Computed values

formula, symmetry, theory, remark, magnetic moment per atom [μB/atom]
molybdenum nitride MoN2, P6_3/mmc, r²SCAN, -, 0.00
F6K2Si, R-3m, r²SCAN, -, 0.00
lithium cobalt oxide LiCo3O6, C2/m, r2SCAN+U, -, 0.00
fluorite-type Al2Pt, -, r²SCAN, -, 0.00
strontium calcium titanium oxide SrCaTi2O6, Pmn2_1, r²SCAN, -, 0.00
intermetallic LiPt2, P6_3/mmc, GGA-PBE, -, 0.00
C2NTa6, P-31m, r²SCAN, -, 0.00
B2NbO6Rb, P-1, r²SCAN, -, 0.00
NdThP3Se, P21/m, r²SCAN, 4f moments left out, 0.00
LaZrPtH, P4/nmm, r²SCAN, -, 0.00
lead zinc fluoride Pb8Zn3F22, P1, r²SCAN, -, 0.00
rubidium gadolinium oxide Rb5GdO4, I-4m2, r²SCAN, the magnetic order is undecided, 0.70